Calculations on ClI₇Mo₂O₂ (No. 1) with rev-vdW-DF2 (remark: doubtful: the cell and its end members may not have kept one structure) yield a ΔE_mix vs. I4 MoOCl₄ and I4 MoOI₄ of 3.629 meV/atom.